Simulation summary

Formula & Space group & Case & Method & Remark & Result \\
\hline
W3Ag & Pm-3m, No. 221 & - & HISS & - & near-Fermi-level density of states (DOS, window half-width ≈ 0.2 eV) 0.388 states/eV per atom; mean Fermi speed 8.143 10⁵ m/s \\
La2TiNbGe2 & P-4m2, No. 115 & +1% biaxial strain in the (001) plane & AM05 & - & near-Fermi-level density of states (DOS, window half-width ≈ 0.2 eV) 1.075 states/eV per atom; total energy per atom referenced to zero strain 1.871 meV/atom; ⟨σ∥⟩ (tension positive) 1.073 GPa \\
TaMoCN & R3m, No. 160 & - & optB88-vdW & - & near-Fermi-level density of states (DOS, window half-width ≈ 0.2 eV) 0.361 states/eV per atom; mean Fermi speed 5.557 10⁵ m/s \\
BaNi3Li2 & P6/mmm, No. 191 & on the lattice of BaNi3Zn2 & rev-vdW-DF2 & - & near-Fermi-level density of states (DOS, window half-width ≈ 0.2 eV) 0.424 states/eV per atom; largest local magnetic moment (spin contribution) 0.000 μ_B \\
Mn2Fe2HfZrSi4 & C222 & +5.4% shear strain between [010] and [001] & HSE06 & - & near-Fermi-level density of states (DOS, window half-width ≈ 0.2 eV) 0.283 states/eV per atom; spin polarisation of the electronic states near the Fermi level -15.19 %; largest local magnetic moment (spin contribution) 3.583 μ_B; total energy per atom referenced to zero strain 12.47 meV/atom; shear stress 4.913 GPa \\
MgHfPtZn & F-43m, No. 216 & -0.75% biaxial strain in the (001) plane & PBEsol & - & near-Fermi-level density of states (DOS, window half-width ≈ 0.2 eV) 0.446 states/eV per atom; mean Fermi speed 4.258 10⁵ m/s; total energy per atom referenced to zero strain 0.544 meV/atom; ⟨σ∥⟩ (tension positive) -0.726 GPa \\
CuAl3 & P2_1/m, No. 11 & - & HISS & doubtful: the k-mesh, or the interpolation on it, may be too coarse & near-Fermi-level density of states (DOS, window half-width ≈ 0.2 eV) 0.298 states/eV per atom \\
SrZnAg & P-6m2, No. 187 & on the lattice of SrAuAg & mBEEF & - & near-Fermi-level density of states (DOS, window half-width ≈ 0.2 eV) 0.616 states/eV per atom \\